Calculated properties

crystal  case  method  remark  log10(r/s⁻¹) for barrier crossing per vacant site from the gas at 1 Torr and 25 °C  log10(r/s⁻¹) for barrier crossing per vacant site from the gas at 1 Torr and 250 °C  log10(r/s⁻¹) for barrier crossing per vacant site from the gas at 1 Torr and 600 °C  log10(k/s⁻¹) for barrier crossing from the adsorbed state at 25 °C  log10(k/s⁻¹) for barrier crossing from the adsorbed state at 250 °C
bare siloxane-reconstructed α-quartz SiO2(0001)  etch step (*O)2SiF2 + HF(g) → (*O)SiF3 + *OH (HF breaking the Si-O back bond; once the site has reacted with 2 HF), computational cell spanning 1.44 nm² in the surface plane  transition-state theory on r2SCAN+rVV10  this method missed its lab check on barriers  -6.4  -2.9  -1.0  -1.2  3.8